Compound	Case	Theory	Remark	Result
gaseous SiH3(nBu)	name: butylsilane	ωB97M-V//ωB97X-D3(BJ)	-	C 2p contribution to the orbital from which the electron is removed in vertical ionisation 66 %; H 1s contribution to the orbital from which the electron is removed in vertical ionisation 16 %; Si 3p contribution to the orbital from which the electron is removed in vertical ionisation 15 %; root-mean-square radius of the orbital emptied on vertical ionisation 2.1 Å
amorphous SiO2 surface with an OH density of 4.1 nm⁻²	reaction O-H* + Ru(PhEt)(Et-chd) → O-Ru(PhEt)(Et-chd·H)* (Ru(PhEt)(Et-chd) = (1-ethyl-1,4-cyclohexadiene)(ethylbenzene)ruthenium) at a full inhibitor layer of (dimethylamino)trimethylsilane (bound by SiMe3(NMe2) + H* → SiC3H9* + C2H7N; 2.8 per nm²), 1.45 nm² supercell, gas pressure 10 Pa	transition-state theory on rev-vdW-DF2//r2SCAN+rVV10	not checked against measurements; a higher saddle may lie on the way; a spectator ligand has slipped on or left its metal; an unconfirmed saddle; one patch of a glass that a learned potential made; the slab has a lower form; with estimated vibrations	log10 of the rate constant of the reverse reaction in s⁻¹ at 250 °C 6.3
C_Si in PtSi(011) (Si termination, depth 5.1 Å)	C relaxes to an off-site position, axes chosen so that b < a < c	BEEF-vdW on rescaled rev-vdW-DF2 geometries	the same calculation in rev-vdW-DF2 missed its lab check on pure metals	substitution energy E_subst with CH4 gas minus 2 H2 as the C source and solid Si as the Si sink 4.69 eV
P-3m1 Pt2Al3(01-12) roughened by a half-monolayer strip of its own atoms between two straight steps	terrace width of about 17.9 Å, 151 Å² surface unit cell	PBEsol + Boltzmann transport	the same calculation in r2SCAN missed its lab check on pure metals	diffusivity of surface scattering, 1 - p (0 if perfectly specular) 0.564; direction-averaged (ρ − ρ_bulk)·d per surface of a thick film 16.12 μΩ cm nm; thick-film resistivity increase times thickness per surface for current along [2-1-10], parallel to the steps 3.27 μΩ cm nm; thickness times the resistivity added by one surface of a thick film, for current crossing the steps along [01-1-1] 29.01 μΩ cm nm
bare amorphous InGaZnO4	C atom (bonded to 2 H, C and In; one of 2 alike) of intact adsorbed InEt3, coverage 0.86 per nm²	r2SCAN ΔSCF on r2SCAN+rVV10 geometries	its lab check passed, but had no case like this; one small patch, and a learned potential made the glass; at best metastable, as a reacted form is lower	C 1s core-level binding energy (CLBE, from the surface's pre-adsorption vacuum level, aligned to one measured peak) 289.16 eV
aqueous cleavage of the Si-O bond of Si(OH)-O at a bridgehead of the cage Si(OSiH2O)3SiH (a cluster model of SiO2) by HF with H3O⁺	reactants plus 3 explicit H2O, preformed etchant complex conc. 1 M, associative mechanism	ωB97M-V/SMD//B3LYP-D4	this method missed its lab check	free energy of activation ΔG_act (25 °C, max. rise from reactants or any prior minimum) 69.9 kJ mol⁻¹; log10(k_Eyring/s⁻¹) per bond at 25 °C with 1 mol/L pre-associated etchant 0.5
dissociative electron ionisation of an isolated SnF(NH2)2 molecule giving neutral Sn(NH2)2, F⁺ and 2 outgoing electrons	-	B2GP-PLYP-D3(BJ)//ωB97X-D3(BJ)	not checked against measurements	thermochemical threshold Eth(0 K) 20.42 eV
H/Ge(110)	reaction BCl3(g) + H* → BCl2* + HCl(g) (exchange with a surface group; the two bonds swap partners) at a surface Ge atom, surface cell area 1.36 nm²	HSE06-D3(BJ)//r2SCAN+rVV10	not checked against measurements	adsorption energy prior to reaction, negative for binding -0.37 eV; reaction energy ΔE, separated reactants → separated products 0.59 eV; pre-desorption reaction energy, from separated reactants to adsorbed products 0.42 eV; product desorption energy 0.17 eV
the gas-phase reaction MnEt(CO)5 → Mn(CO)5 + Et	-	ωB97M-V//PBE0-D3(BJ)	-	bond strength as the dissociation enthalpy at T = 298 K 180.6 kJ mol⁻¹; ΔGr at 298 K and 1 bar 124 kJ mol⁻¹; ΔGr at 500 K and 1 bar 85 kJ mol⁻¹; ΔGr at 700 K and 1 bar 46 kJ mol⁻¹
unmodified cobalt (0001)	ordered monolayer of the carboxylic acid C5H10O2 (R-COOH → RCOO* + ½ H2, R = butyl), Γ = 5.44 molecules nm⁻², 2/cell	optB88-vdW on rev-vdW-DF2 geometries	not checked against measurements; noisy by about 0.05 eV	Φ_bare 5.22 eV
aqueous cleavage of the Si-O bond of Si(OSiH3)2F-OSiH3 (a cluster model of SiO2) by water (helped by NH4⁺)	3 extra explicit H2O, [etchant] = 1 M, associative pathway	LC-ωPBE-D3(BJ)/SMD//B3LYP-D4	this method missed its lab check; the change with temperature is unreliable	log₁₀(k_TST/s⁻¹) per bond (80 °C, [etchant] = 1 M) 1.6
bare W(110) slab	reaction C5HF6O2* + H2O → Hhfac + OH* at a full inhibitor layer of hexafluoroacetylacetone (enol) (bound by Hhfac → C5HO2F6* + ½ H2; 2.0 per nm²), 1.48 nm² supercell, gas pressure 10 Pa	transition-state theory on r2SCAN+rVV10	this method missed its lab check on layers' densities and losses	log10 of the site-normalized net reaction rate in s⁻¹ at 150 °C, with competing channels neglected -29.3; log10 of the site-normalized net reaction rate in s⁻¹ at 250 °C, with competing channels neglected -21.5; log10 of the site-normalized net reaction rate in s⁻¹ at 350 °C, with competing channels neglected -16.8; log10 of the site-normalized net reaction rate in s⁻¹ at 450 °C, with competing channels neglected -13.4